hybrid DFT (HSE06) gives ordered Mn<sub>2</sub>FeGe<sub>0.5</sub>Si<sub>0.5</sub> (P-4m2, #115) (external pressure of 8 GPa) (remark: doubtful: the run may have ended in a false, metastable or unconverged electronic or spin state) a magnetic moment of 2.65 Bohr magnetons per atom.
DFT (r2SCAN) gives ordered K<sub>0.5</sub>Na<sub>0.5</sub>AgSe (P-3m1, #164) a calculated energy band gap of 0.46 eV.
PET-OMAD-S (machine-learned potential) gives BAl6N6As (R3m) (remark: without LO-TO splitting) a highest-frequency Γ mode without LO–TO splitting of 1097 1/cm.
PET-OMat-S (machine-learned potential) predicts that L10 AuCu (P4/mmm) (+2% uniaxial strain along [110], other dimensions held) (remark: without LO-TO splitting) has a highest-frequency Γ mode without LO–TO splitting of 178 1/cm.
TASK gives InAl4Sb4As (R3m) a calculated min. direct gap of 0.905 eV.
LDA+U gives AuCuGa<sub>2</sub>O<sub>4</sub> (P-6m2, #187) a calculated energy band gap of 0.26 eV.
PET-OMat-S (machine-learned potential) predicts that Zn2CuAl (Cmmm) (remark: without LO-TO splitting) has a highest-frequency Γ mode without LO–TO splitting of 284 1/cm.
vdW-DF3-opt1 predicts that ScSb<sub>3</sub>Se<sub>4</sub>Te<sub>2</sub> (Pm, #6) has a hole conductivity effective mass (directional harmonic mean) of 0.178 m0.
AM05 predicts that Mg<sub>5</sub>NiO<sub>6</sub> (C2/m, #12) (remark: doubtful) has a hole conductivity effective mass (directional harmonic mean) of 1.665 m0.
DFT (r2SCAN) gives V2Fe (P-3m1) a mean density of states in a window of roughly ±0.2 eV centred on E<sub>F</sub> of 0.448 states/eV per atom.
DFT (PBEsol) gives Zr<sub>2</sub>CO (P4mm, #99) (at the lattice parameters of Zr<sub>2</sub>CN) a mean density of states in a window of roughly ±0.4 eV centred on E<sub>F</sub> of 0.318 states/eV per atom.
DD-r2SCANH gives Ba<sub>2</sub>TlTaO<sub>6</sub> (Fm-3m, #225) (at the lattice parameters of Ra<sub>2</sub>TlTaO<sub>6</sub>) a calculated min. direct gap of 4.422 eV.